Simulation summary

crystal, system, method, r(Co–C) for the bond being broken [Å], breaking-bond Co-C MBO, r(H–N) for the bond being broken [Å], breaking-bond H-N MBO, incipient Co–N bond distance [Å], Mayer bond order of the forming Co-N bond
transition state for the protolysis reaction Co(CH2CHCH2)(CO)3 + (CH3)3CNH2 → Co((CH3)3CNH)(CO)3 + CH3CHCH2 in the gas phase, via the spin-singlet route, ωB97X-D3(BJ), 2.27, 0.67, 1.37, 0.36, 1.96, 0.65